DFT results

Task: estimate the LAK result for Pb2ScO3F (space group P4/nmm) (remark: doubtful: it includes the strain energy of another functional's geometry).
Answer: ΔH_f -2.5 eV atom⁻¹

Task: estimate the SOGGA11 result for TiHf2TaO8 (space group C222) (remark: not the ground state; doubtful: it includes the strain energy of another functional's geometry).
Answer: ΔH_f -2.9 eV atom⁻¹